First-principles data

formula, symmetry, functional, ΔH_f [eV/atom]
Sn3Pb3C4Ge2, "P3m1, no. 156", r²SCAN+rVV10, 0.94